YFBr2 (P6_3/mmc), nanosheet, 3 layers / HSE06+D3 / mean distance to the nearest neighbour 2.636 Å / height between the outermost atoms 18.31 Å / mean spacing of the layers 7.231 Å
UAu2Al2 (Cmme), (110) surface, 8.5 Å film / DFT (PBEsol) (remark: not the ground state) / mean distance to the nearest neighbour 2.637 Å / distance between the film's outermost nuclei 6.934 Å / shortest distance between two atoms 2.452 Å
Li2SrSe2 (P-3m1), (11-20) surface, 12.9 Å film / hybrid DFT (HSE06) / mean distance to the nearest neighbour 2.637 Å / distance between the film's outermost nuclei 10.70 Å / shortest distance between two atoms 2.488 Å
WSnS3Se (110) (Imm2), 5.1 Å film / DFT (r2SCAN) / mean distance to the nearest neighbour 2.368 Å / distance between the film's outermost nuclei 3.155 Å / shortest distance between two atoms 2.256 Å
Ta6Mo, (10-11) surface slab, about 8 Å thick ({653} on the underlying cubic axes), with Nb for the outermost Ta / DFT (PBEsol) / mean distance to the nearest neighbour 2.691 Å / height between the outermost atoms 7.336 Å / distance from a replaced site to the nearest atom of the rest of the film 2.644 Å
Ti5Ru4Rh (110) (P4/mmm), 8.6 Å film / DFT (r2SCAN) / mean distance to the nearest neighbour 2.573 Å / distance between the film's outermost nuclei 6.640 Å / shortest distance between two atoms 2.478 Å
Ga4BAs4Sb (11-20) (R3m), 7.9 Å film / DFT (r2SCAN) / mean distance to the nearest neighbour 2.341 Å / distance between the film's outermost nuclei 7.338 Å / shortest distance between two atoms 2.029 Å
Ga5N2P2As (Imm2), (100) surface, 3.6 Å film / hybrid DFT (HSE06) / mean distance to the nearest neighbour 2.083 Å / distance between the film's outermost nuclei 7.067 Å / shortest distance between two atoms 1.844 Å
Pt4NiGa (Cmmm), (010) surface, 11.1 Å film / DFT (r2SCAN) / mean distance to the nearest neighbour 2.597 Å / distance between the film's outermost nuclei 9.015 Å / shortest distance between two atoms 2.569 Å
GaAlSb2 (Pmn21), (100) surface, 17.3 Å film / hybrid DFT (HSE06) / mean distance to the nearest neighbour 2.647 Å / distance between the film's outermost nuclei 15.69 Å / shortest distance between two atoms 2.611 Å
HfB (100) (Cmcm), 10.5 Å film / DFT (r2SCAN) / mean distance to the nearest neighbour 2.154 Å / distance between the film's outermost nuclei 8.693 Å / shortest distance between two atoms 1.803 Å
SnSi3C2Ge2 (11-20) (P3m1), 9.0 Å film / DFT (r2SCAN) / mean distance to the nearest neighbour 2.081 Å / distance between the film's outermost nuclei 8.444 Å / shortest distance between two atoms 1.764 Å